1. Sr<sub>5</sub>Au<sub>4</sub>Ge(101) slab (P4/mmm), 11.0 Å thick film: HSE06 (remark: doubtful: it includes the strain energy of another functional's geometry) surface energy 0.70 J m⁻²
2. PdAu<sub>2</sub>Zn<sub>2</sub>(0001) slab (R-3m), 9.5 Å thick film: HSE06 (remark: doubtful: it includes the strain energy of another functional's geometry) surface energy 1.00 J m⁻²
3. CaAg<sub>2</sub>TeSe<sub>4</sub>(110) slab (Imma), 14.1 Å thick film: PBEsol surface energy 0.30 J m⁻²
4. Hf<sub>3</sub>Rh<sub>2</sub>PdGaAl<sub>2</sub>(010) slab (Amm2), 6.2 Å thick film: PBEsol surface energy 2.38 J m⁻²
5. MnPtAl(11-20) slab (P6<sub>3</sub>/mmc), 8.6 Å thick film: MACE-MPA-0 (machine-learned potential) surface energy 1.48 J m⁻²
6. SrPd<sub>2</sub>Au<sub>4</sub>(100) slab (I4/mmm), 7.0 Å thick film: HISS (remark: doubtful: it includes the strain energy of another functional's geometry) surface energy 0.94 J m⁻²
7. CaAu4Cd2 (I4/mmm), (100) surface, 3.5 Å film: r2SCAN surface energy 1.07 J m⁻²
8. Ca<sub>2</sub>RhN<sub>2</sub>(001) slab (I4/mmm), 18.4 Å thick film: SevenNet-0 (machine-learned potential) surface energy 0.45 J m⁻²
9. wurtzite lithium bromide(10-10) slab, 7.2 Å thick film: LDA (remark: doubtful: it includes the strain energy of another functional's geometry) surface energy 0.26 J m⁻²
10. Sr<sub>2</sub>NiO<sub>3</sub>Cl(100) slab (P4/nmm), 9.5 Å thick film: MACE-MPA-0 (machine-learned potential) surface energy 0.79 J m⁻²
11. Ga<sub>5</sub>As<sub>2</sub>Sb<sub>3</sub>(100) slab (I-4m2), 4.2 Å thick film: PET-MAD-S 1.6 (machine-learned potential) surface energy 0.49 J m⁻²
12. hexagonal terbium(III) oxide(0001) slab, 5.8 Å thick film: PBEsol surface energy 0.88 J m⁻²
13. BeTlCl3 (C2/m), (110) surface, 13.5 Å film: HSE06 surface energy 0.08 J m⁻²
14. Sr<sub>2</sub>Zn<sub>3</sub>O<sub>5</sub>(010) slab (Immm), 6.3 Å thick film: MACE-MPA-0 (machine-learned potential) surface energy 0.73 J m⁻²
15. PtCu(001) slab (I4<sub>1</sub>/amd), 9.5 Å thick film: MEAM (force field) surface energy 2.01 J m⁻²
16. MgCu<sub>3</sub>Zn<sub>2</sub>(10-10) slab (P6<sub>3</sub>/mmc), 10.8 Å thick film: PET-OMat-S (machine-learned potential) surface energy 1.33 J m⁻²
17. RhCu<sub>5</sub>(110) slab (P4/mmm), 3.7 Å thick film: r2SCAN surface energy 1.90 J m⁻²
18. BaSr<sub>2</sub>Mg<sub>2</sub>In<sub>2</sub>(11-20) slab (R-3m), 5.2 Å thick film: r2SCAN+SOC (remark: doubtful: it includes the strain energy of another functional's geometry) surface energy 0.54 J m⁻²
19. Al2PAs (Pmn21), (100) surface, 5.9 Å film: MS1 (remark: doubtful: it includes the strain energy of another functional's geometry) surface energy 0.90 J m⁻²
20. SrHfPt(100) slab (P4/nmm), 11.7 Å thick film: r2SCAN surface energy 1.20 J m⁻²
21. HfZr<sub>4</sub>N(110) slab (P-1), 7.4 Å thick film: HSE03 (remark: doubtful: it includes the strain energy of another functional's geometry) surface energy 1.92 J m⁻²
22. cadmium telluride(110) slab (Pnma), 7.9 Å thick film: PBEsol surface energy 0.24 J m⁻²
23. CaCuBi(010) slab (Pnma), 9.2 Å thick film: HISS (remark: doubtful: it includes the strain energy of another functional's geometry) surface energy 0.71 J m⁻²
24. CsScS<sub>2</sub>(11-20) slab (P6<sub>3</sub>/mmc), 9.6 Å thick film: SOGGA (remark: doubtful: it includes the strain energy of another functional's geometry) surface energy 0.48 J m⁻²